amorphous HfO2 with 6.7×10¹⁴ OH/cm², reaction Hf(NEtMe)4 → HfC12H32N4(H)* (in which the surface's O-H bond parts, with what it took from the surface in brackets; Hf(NEtMe)4 = tetrakis(ethylmethylamido)hafnium) at a full inhibitor layer of bis(dimethylamino)dimethylsilane (bound by SiMe2(NMe2)2 + H* → SiC4H12N* + C2H7N; 1.7 per nm²), 1.19 nm² cell | optB88-vdW//r2SCAN+rVV10 (remark: not checked against measurements; one patch of a glass that a learned potential made) | energy of the transition state with respect to the separated reactants: -0.78 eV | ΔETS = ETS(with inhibitor) − ETS(without inhibitor), best site on each surface: 0.96 eV